DFT (PBEsol) run on single Au adatom at an A step (with a square microfacet) of Re(0001) (remark: the same calculation in r2SCAN+rVV10 missed its lab check on barriers) finished: hopping barrier on the upper terrace = 0.206 eV, hopping barrier along the step's foot = 0.572 eV, barrier for descending the step by a hop, from its upper edge = 0.210 eV, Ehrlich-Schwoebel barrier by a hop (descent saddle less terrace saddle) = -0.076 eV
RPBE run on a single Ni adatom at a B step (with a triangular microfacet) of Ag(111) (remark: the same calculation in r2SCAN+rVV10 missed its lab check on barriers) finished: hopping barrier on the upper terrace = 0.048 eV, hopping barrier along the step's foot = 0.281 eV, barrier for descending the step by a hop, from its upper edge = 0.424 eV, Ehrlich-Schwoebel barrier by a hop (descent saddle less terrace saddle) = 0.348 eV, barrier for descending the step by exchange, from its upper edge = 0.043 eV, Ehrlich-Schwoebel barrier by exchange (descent saddle less terrace saddle) = -0.032 eV
r2SCAN+rVV10 run on single Pd adatom at an A step (with a square microfacet) of Ir(111) (remark: this method missed its lab check on barriers) finished: hopping barrier on the upper terrace = 0.207 eV, hopping barrier along the step's foot = 0.658 eV, barrier for descending the step by a hop, from its upper edge = 0.487 eV, Ehrlich-Schwoebel barrier by a hop (descent saddle less terrace saddle) = 0.229 eV
RPBE run on single Bi adatom at an A step (with a square microfacet) of Rh(111) (remark: the same calculation in r2SCAN+rVV10 missed its lab check on barriers) finished: hopping barrier on the upper terrace = 0.167 eV, hopping barrier along the step's foot = 0.398 eV, barrier for descending the step by a hop, from its upper edge = 0.450 eV, Ehrlich-Schwoebel barrier by a hop (descent saddle less terrace saddle) = 0.373 eV, barrier for descending the step by exchange, from its upper edge = 0.702 eV, Ehrlich-Schwoebel barrier by exchange (descent saddle less terrace saddle) = 0.626 eV
RPBE run on single Al adatom at a close-packed step of fcc Co(100) (remark: the same calculation in r2SCAN+rVV10 missed its lab check on barriers) finished: hopping barrier on the upper terrace = 0.472 eV, hopping barrier along the step's foot = 0.320 eV, barrier for descending the step by a hop, from its upper edge = 0.724 eV, Ehrlich-Schwoebel barrier by a hop (descent saddle less terrace saddle) = 0.328 eV, barrier for descending the step by exchange, from its upper edge = 0.635 eV, Ehrlich-Schwoebel barrier by exchange (descent saddle less terrace saddle) = 0.239 eV
r2SCAN+rVV10 run on a single Pt adatom at a B step (with a triangular microfacet) of Al(111) (remark: this method missed its lab check on barriers; the adatom is metastable, as it's lower once it enters or rearranges the surface) finished: hopping barrier on the upper terrace = 0.116 eV, hopping barrier along the step's foot = 0.570 eV, barrier for descending the step by a hop, from its upper edge = 0.764 eV, Ehrlich-Schwoebel barrier by a hop (descent saddle less terrace saddle) = 0.625 eV, barrier for descending the step by exchange, from its upper edge = 0.066 eV, Ehrlich-Schwoebel barrier by exchange (descent saddle less terrace saddle) = -0.073 eV